Calculated properties

Compound  Space group  Functional  ΔH_f [eV/atom]
TlNiS  P21/c  DFT (LDA)  -0.33
eta-carbide Fe3W3C  -  DFT-r2SCAN  0.04
In5Bi3O12  Ia-3d  DFT-r2SCAN  -1.52
As3TeSe2  P-3m1  r2SCAN+D4  -0.04
post-perovskite SnCaO3  -  r2SCAN+rVV10  -2.55
RuNiNd  Imma  DFT-r2SCAN  -0.24
TiMo7P16O56  P-1  r2SCAN+U  -2.39
CoPS  P213  r2SCAN+rVV10  -0.63
Zr4CN3  R-3m  r2SCAN+rVV10  -1.80
ScSnTe3  P21/m  r2SCAN+rVV10  -0.79
TlMg31Ge16  I-43m  B3LYP  -0.37
CaRh6GeBi3  P-6m2  DFT-r2SCAN  -0.35